Calculated properties

Crystal, Symmetry, Case, Theory, Remark, Result
normal spinel magnesium aluminate, -, tin-on-aluminum substitution (Sn_{Al}), HSE06, the host's gap may be too narrow; this method missed its lab check, transition level ε(+/-) measured from the VBM 5.55 eV; transition level ε(+/-) measured down from the CBM 1.63 eV
cluster of 6 Mg atoms on a single layer of 1T-HfS₂, -, unreacted with the surface, PBEsol, the same calculation in r2SCAN+rVV10 missed its lab check; the flat form isn't level, heaped or upright minus flat-lying energy difference -0.61 eV
Co(CH2CHCH2)(CO)3 adsorbed on Co/Si-terminated CoSi(100) precovered with 14.1 Si per nm², -, 1.56 nm² cell, RPBE//rev-vdW-DF2, the same calculation in rev-vdW-DF2 missed its lab check on clean surfaces; the surface itself rearranges, "adsorption energy, with more negative values meaning stronger binding 0.49 eV"
amorphous InGaZnO_x (In/Ga/Zn molar ratio 1/4/1), -, "Ga atom (bonded to 4 O; 3.65 Å from the defect) at an O vacancy (charge 0; the missing O was bonded to 3 Ga and 1 Zn; nearest metals Ga at 1.4 Å, Ga at 1.8 Å, Ga at 2.4 Å, Zn at 2.5 Å and Ga at 3.7 Å)", LAK on r2SCAN geometries, "such values missed their lab check; a learned potential made the glass; the sign means little, as η is near 1", nuclear quadrupole coupling constant C_Q of ⁷¹Ga 10.5 MHz
elementary step *N₂H₄ → 2 *NH₂ on Ru(0001) in the presence of 2.9 preadsorbed CH₂CHCH₂ species per nm², -, A = 1.02 nm², rev-vdW-DF2, this method missed its lab check on clean surfaces' barriers, "activation energy (Ea) relative to the adsorbed reactant state 0.32 eV; activation barrier for the back reaction starting from separately adsorbed products 2.29 eV; ΔΔE_TS (covered − clean, each vs. gas phase) 0.61 eV"
C-type yttrium oxide, -, "oxygen–aluminum complex (Oᵢ–Al_{Y}), charge +1, spin 1/2, on the Y site with 6 O at a mean 2.28 Å, about C1 symmetry, nucleus: O with 4 Y at 2.23 to 2.33 Å, 2.78 Å from the atom with the most spin", HSE06, this charge is never the stable one, smallest-magnitude principal value of the ¹⁷O hyperfine tensor 0.27 MHz; oxygen-17 hyperfine interaction tensor eigenvalue with the middle absolute value 0.35 MHz; largest-magnitude principal value of the ¹⁷O hyperfine tensor -19.9 MHz; core correction A1c to the ¹⁷O Fermi-contact hyperfine coupling 5.61 MHz
In-P bond breaking by HF(aq) in InP modeled as an In(OH)₂(H₂O)-PH₂ cluster, -, "+4 explicit H₂O, c(etchant) = 1 mol/L, metal first coordinates the entering group, alternative to the most favorable path found", PBE0-D3(BJ)/SMD//B3LYP-D4, "this method missed its lab check; the metal has fewer neighbors than in many solids, so may react far more easily than its film; the metal may hold too few waters; ωB97M-V's barriers on metals are below measured ones", "free energy of activation ΔG_act (25 °C, max. rise from reactants or any prior minimum) 82.8 kJ/mol"
monoclinic zirconia, -, "tantalum–magnesium complex (Ta_{Zr}–Mg_{Zr}), charge-state-specific ground-state geometry", r2SCAN, the supercell may bias an open shell's anisotropy; not checked against measurements, "∂E^f/∂ε_biax, (001) plane, tensile ε > 0, q = -2, EF = VBM 13 meV/%; strain coefficient of the formation energy for uniaxial stress along [100], tension positive, charge state q = -2, EF = VBM -70 meV/%"
amorphous ternary oxide containing indium and zinc in a mole ratio of 2 to 1, -, "In atom (bonded to 6 O; 2.68 Å from the defect) at interstitial H (charge +1; as a hydroxyl; nearest metals In at 2.6 Å, In at 2.7 Å, In at 3.0 Å, In at 3.1 Å and In at 3.1 Å)", r2SCAN, "not checked against measurements; a learned potential made the glass; includes a lasting rearrangement of the glass; without the cell's charged background, about 0.2 eV higher per unit of positive charge; with the core hole its sign may differ", initial-state In 1s core-level binding energy shift relative to the In average in the defect-free film -0.13 eV; initial-state In 1s core-level binding energy shift relative to the same atom in the defect-free structure 0.14 eV
reaction Si3H8* → SiH3SiHSiH3* + H* on Si-terminated C54-TiSi2(111) precovered with 3.9 (Cp) per nm², -, A = 1.82 nm², harmonic transition-state theory on RPBE//rev-vdW-DF2, "it may split as it lands; the layer has a lower arrangement that the search missed; the surface itself rearranges; the layer rearranges into a higher form than its reference, and a lower one may exist; the barrier may be too low, as DFT didn't follow the whole path; the reactant is unbound in this method, so this means little", decadic logarithm of the forward rate coefficient in s⁻¹ at 200 °C -15.9; decadic logarithm of the forward rate coefficient in s⁻¹ at 300 °C -11.2; decadic logarithm of the forward rate coefficient in s⁻¹ at 400 °C -7.8
amorphous Ga₂O₃, -, "O atom (neighbours Ga at 1.84 Å (which has 4 O), Ga at 1.91 Å (4 O), Ga at 2.01 Å (3 O); 2.95 Å from the defect) at an O vacancy (charge 0; the missing O was bonded to 3 Ga; nearest metals Ga at 1.4 Å, Ga at 1.5 Å, Ga at 2.3 Å, Ga at 3.3 Å and Ga at 3.3 Å)", LAK with a full core hole on r2SCAN geometries, such values missed their lab check; a learned potential made the glass, change in oxygen K-edge X-ray absorption onset energy from that of the same atom without the defect 0.64 eV; shift of the intensity-weighted mean energy of the O K-edge absorption vs. the same atom with the defect absent 0.19 eV
"Si(111), with one H on each top Si atom, then modified (H replaced by I: 7.8 per nm²)", -, "recoil ejection of SiI from the surface, kick along the outward normal to the group SiI as a whole, which has 3 Si-Si bonds to the surface and whose Si lies 2.45 Å below the highest atom, 1.15 nm² cell at 0 K", r2SCAN, Bader's method divides the host's own bonds unreliably, Bader charge on the kicked Si atom before the kick 0.49 e; mean Bader charge ⟨q_Si⟩ of its bonding partners before the recoil 0.01 e
amorphous In-Ga oxide (In:Ga = 2:1), -, "In atom (bonded to 6 O; 3.23 Å from the defect) at an O vacancy holding one H (charge +1; as H on metal; the missing O was bonded to 2 In and 1 Ga; nearest metals Ga at 1.9 Å, In at 2.1 Å, In at 2.4 Å, Ga at 3.0 Å and In at 3.1 Å)", HSE06 on r2SCAN geometries, "such values missed their lab check, which had only other elements; a learned potential made the glass", indium-115 quadrupolar coupling C_Q 299 MHz
the gas-phase ligand exchange GaH2(CH3) + SiH4 → GaH3 + SiH3CH3, -, -, transition-state theory with Eckart tunneling on r2SCAN-D4//ωB97X-D3(BJ), not checked against measurements, "log10 rate constant (cm3 molecule-1 s-1, 100 °C, high-P limit) -27.5; log10 rate constant (cm3 molecule-1 s-1, 200 °C, high-P limit) -24.5; log10 rate constant (cm3 molecule-1 s-1, 300 °C, high-P limit) -22.5; log10 rate constant (cm3 molecule-1 s-1, 400 °C, high-P limit) -21.0"
amorphous InGaZnO_x (In/Ga/Zn molar ratio 2/1/3), -, "In atom (bonded to 6 O at 2.09 to 2.24 Å), undefected host, quenched structure no. 4", r2SCAN with semicore states, "such values missed their lab check, which had only other elements; a learned potential made the glass", indium-115 quadrupolar coupling C_Q -164 MHz
BN, F-43m, "interstitial Al, charge +1", r2SCAN, -, d(Al–N) for the 3 closest N atoms 1.76 Å; k_stretch(Al–N) for the 3 nearest N atoms 21.3 eV/Å²; d(Al–N) for the 4th nearest N atom 1.79 Å; Al–N stretching force constant for the 4th nearest N atom 17.8 eV/Å²
wurtzite AlN, P63mc, "Ga on Al's site next to a vacancy of N, net spin 0 μB at charge -1 and 1 μB at charge -2, in a metastable form at charge -1", HSE06 + one-dimensional multiphonon theory, "a lower electronic state was found; the carrier changes its orbital on the way; other routes probably dominate; such values missed their lab check badly, and real capture can be far faster", "electron capture cross section by direct multiphonon emission at 300 K for the defect in charge state -1 2.5e-20 cm²; electron capture cross section by direct multiphonon emission at 150 K for the defect in charge state -1 2.7e-21 cm²; electron capture cross section by direct multiphonon emission at 450 K for the defect in charge state -1 6.8e-20 cm²; direct multiphonon electron capture coefficient at 300 K for the defect in charge state -1 5.2e-13 cm³/s; apparent activation energy for thermally activated electron capture, from σn(T) near 300 K, capture at charge -1 0.07 eV"
alpha-Al2O3, R-3c, "Ge on Al's site next to Zr on Al's site, in its lowest form at each charge", HSE06, not checked against measurements, "lowest eigenvalue of the elastic dipole tensor in charge state -2, with the Fermi level at the VBM (positive for lattice expansion) 17.3 eV; P2 (principal elastic dipole components ordered P1 ≤ P2 ≤ P3, positive = expansive), q = -2, EF = E_VBM 62.3 eV; most positive principal value of the elastic dipole tensor for charge state -2, Fermi level pinned at the VBM (positive for an expansive defect) 62.3 eV"
tetragonal niobium trialuminide (NbAl₃), "I4/mmm, #139", "one P atom captured by the Nb monovacancy, phosphorus with 8 Al in its first coordination shell", r2SCAN, -, "smallest ħω of the three localized P modes in a rigid host lattice 34 meV; P vibrational energy ħω (middle of three modes, frozen host lattice) 34 meV; highest vibrational mode energy ħω of P (host atoms fixed) 38 meV"
"thermal ALD of ZrSi2 on Si-terminated ZrSi2(021) (axes c < a < b) from ZrCpCl3, then SiH4", -, "doses: 10 Pa for 2 s then 100 Pa for 10 s, with 5 s purges", a mean-field microkinetic model on optB88-vdW//rev-vdW-DF2 (worse than guessing on published processes), "this model missed its lab check; the model has no sink for the precursor's carbon, so any that stays limits growth; no growth of ZrSi2, with solid SiC favoured; that may be false, as this functional puts deposition too far uphill", net growth per cycle (GPC) of Si at 400 °C 0.00 atoms/nm²; net growth per cycle (GPC) of Zr at 400 °C 0.00 atoms/nm²
amorphous ternary oxide containing indium and gallium in a mole ratio of 1 to 2, -, "In atom (bonded to 5 O at 2.05 to 2.16 Å), undefected host, quenched structure no. 6", LAK on r2SCAN geometries, "such values missed their lab check, which had only other elements; a learned potential made the glass", indium-115 quadrupolar coupling C_Q 79 MHz
HfO2, Pca21, "Mg on Hf's site next to Si on Hf's site, charge -3, spin 1/2, about C1 symmetry, nucleus: Mg with 6 O at 2.11 to 2.27 Å, part of the defect, 3.19 Å from the atom with the most spin", PBEsol on HSE06 geometries, "the electron may be partly the host's own; the sign means little, as η is near 1", CQ(²⁵Mg) 4.16 MHz
unsupported (110) slab of rutile SnO₂ (space group P42/mnm) containing 4 cation layers, -, "2×1 supercell of 43 Å², on each face 1 O sites each replaced by 2 F", one-shot HSE06 on r2SCAN+rVV10 orbitals and geometries, not checked against measurements, "E_surf (mean of both faces, relative to the crystal and free HF and H2O at 0 K) 0.48 J/m²; ΔE vs. bulk rutile (P42/mnm) and free HF, H₂O, 0 K 161.2 meV per cation; formation energy of the F-substituted slab from the clean slab and HF with loss of H₂O, per O replaced by 2 F (negative if favourable) -1.971 eV; ionisation energy change ΔIE from the bare film (bulk band-edge reference, two-face average) 0.80 eV"
CHCCCH/Ir(100) adsorption system, -, -, r2SCAN+rVV10//rev-vdW-DF2, the same calculation in rev-vdW-DF2 missed its lab check on binding energies, adsorption free energy in the harmonic approximation at 200 °C and 10 Pa -4.33 eV; adsorption free energy in the harmonic approximation at 300 °C and 10 Pa -4.04 eV; adsorption free energy in the harmonic approximation at 400 °C and 10 Pa -3.75 eV